Computed values

Compound; System; Method; Remark; dNN(As–Ca) at q = -5 [Å]; As off-site displacement, q = -5 [Å]
cubic CaF2; arsenic dopant on a calcium site; r²SCAN; this charge state isn't settled; 2.89; 1.22